First-principles data

SnHgS₂ [P3̄m1, #164]; PET-OMAD-S (machine-learned potential); formation energy: -0.28 eV/atom
CaHf₂Ir₂ [I4/mmm, #139], (100) facet, 4.4 Å film; r2SCAN+SOC; γ_surf: 1.60 J m-2